1. 4H-SiC (P6$_{3}$mc, #186), phosphorus substituting for silicon adjacent to magnesium substituting for silicon, 4H polytype, charge +1, spin 1, on the quasi-cubic site of Si and the quasi-cubic site of Si, about C1 symmetry, nucleus: C with 3 Si at 1.85 to 1.87 Å and 1 Mg at 2.15 Å, with the most spin: DD-PBE0 on HSE06 geometries isotropic HFCC for ¹³C 17.9 MHz, axial component b of the carbon-13 hyperfine tensor (A∥ = a + 2b) 22.8 MHz, spin density integrated over the atom's Voronoi cell 0.482 electrons